Compound; Space group; Case; Functional; Density of electronic states g(E) within roughly 0.2 eV on either side of the Fermi level [states/eV per atom]
CoTa(110) surface; Cmcm, orthorhombic; 12.7 Å thick layer; r2SCAN; 0.990
In₂SeTe(112̄0) surface; R3̄m, rhombohedral; 8.5 Å thick layer; GAM; 0.255